r2SCAN ΔSCF on r2SCAN+rVV10 geometries run on bare Si(100), with buckled dimers (p(2×2)), Si atom (in I2Si; bonded to 2 I, and to Si of the surface) of reacted SiI4 (split into I2Si (on Si) and 2 × I (on Si)), coverage 0.85 per nm² (remark: its lab check passed, but had no case like this; other products may be lower) finished: Si 2p3/2 binding energy (referenced to the vacuum level of the adsorbate-free surface, calibrated to one measured line) = 105.67 eV, XPS chemical shift of Si 2p3/2 from the substrate component = 1.42 eV, Si 2p3/2 core-level shift excluding final-state screening, relative to the same line of the substrate = 1.10 eV, final-state term of ΔEB(Si 2p3/2) relative to the substrate peak = 0.32 eV
PBEsol ΔSCF on r2SCAN+rVV10 geometries run on dried amorphous SiO2 surface with strained, exposed Si and a free OH density of 1.4 nm⁻², surface Si atom (bonded to 3 O, and to Cl of the adsorbate; 1.5 Å below the adsorbate-free surface's top heavy atom) beside reacted HfCl4 (split into Cl3Hf (on O) and Cl (on Si)), adsorption density 0.69 nm⁻² (remark: its lab check passed, but had no case like this; one small patch, and a learned potential made the glass; the surface is metastable, as it has a lower form; other products may be lower) finished: Si 2p3/2 binding energy (referenced to the vacuum level of the adsorbate-free surface, calibrated to one measured line) = 108.92 eV, XPS chemical shift of Si 2p3/2 from the substrate component = 0.35 eV